Calculated properties

With r²SCAN, we obtain for tetragonal HfZrNb2Ge2 (space group I4mm, tetragonal) a N(EF) with SOC of 0.45 per eV per atom.